Simulation summary

## tetragonal Sn4AuRb4Cs (I-4), temperature: 300, doping: 20
r²SCAN results
p-type N_v*K* at 300 K and a carrier density of 10²⁰ cm⁻³: 2.6
(S²σ)_max for hole doping (CRTA, τ = 10 fs, T = 300 K): 12.4 μW/(cm K²)
p-type PF_max (best axis, 300 K, τ = 10 fs): 34.6 μW/(cm K²)
p-type PF_best/PF_worst at 300 K and the optimal doping for the best axis: 25.3